With r2SCAN+rVV10, we obtain for the band of the O-H stretch of hydrogen-bonded OH bonded to Si (one mode per cell) at the reacting site after the step O-H* + MoOCl4 → O-MoOCl3* + HCl on α-cristobalite SiO2(101) with 4.9 single silanols per nm² (1.6 nm² cell) (remark: such values missed their lab check in r2SCAN+rVV10; the product may have lower forms) a vibrational frequency in the harmonic approximation of 3672 cm⁻¹ and a harmonic frequency of the deuterated isotopologue (D replacing H) of 2674 cm⁻¹.